{"formula": "orthorhombic CaKClBr2(1 0 0) surface", "sg": "Cmcm, #63", "case": "8.4 Å slab", "xc": "r2SCAN+D3(BJ)-ATM", "electron affinity χ [eV]": 1.95}
{"formula": "monoclinic AuNa3K2O4", "sg": "C2/m, #12", "case": "substitutional Ca on the K site, site fraction 1/6", "xc": "PBEsol", "remark": "doubtful: the moment doesn't fit the electron count, so bands are partly filled on this k-mesh", "M_tot per cell [μB]": 0.563, "maximum spin magnetic moment on a single atom [μB]": 0.102}
{"formula": "monoclinic Y2GeO5", "sg": "C2/c, #15", "case": "substitutional Se on the Ge site, site fraction 1/4", "xc": "HSE06", "calculated largest E_g near the Fermi energy [eV]": 4.880, "calculated gap between the highest occupied and lowest unoccupied levels [eV]": 4.880}
{"formula": "Ti5Nb5Mo2", "sg": "C2/m", "case": "neutral Ti-on-Nb antisite (next to 4 Nb and 10 Ti), 36-atom cell", "xc": "PBEsol", "density of states within about 0.4 eV of the Fermi energy [states/eV per atom]": 1.461}
{"formula": "monoclinic MnAgBr3(0 1 0) surface", "sg": "C2/m, #12", "case": "12.2 Å slab", "xc": "HSE06", "surface formation energy [J/m^2]": 0.11}
{"formula": "cubic IrMo3", "sg": "Pm-3n, #223", "case": "substitutional Ta on the Mo site, Ta doping level: 16.7%", "xc": "r2SCAN", "density of states within about 0.4 eV of the Fermi energy [states/eV per atom]": 0.996}
{"formula": "trigonal Nb5Ta5C2N3", "sg": "P3m1, #156", "xc": "SevenNet-l3i5 (machine-learned potential)", "bulk elastic modulus [GPa]": 245}
{"formula": "triclinic V2Mg2O7", "case": "substitutional As on the O site (site 2 of 7), As doping level: 3.57%", "xc": "PBEsol", "M_tot per cell [μB]": 3, "maximum spin magnetic moment on a single atom [μB]": 0.669}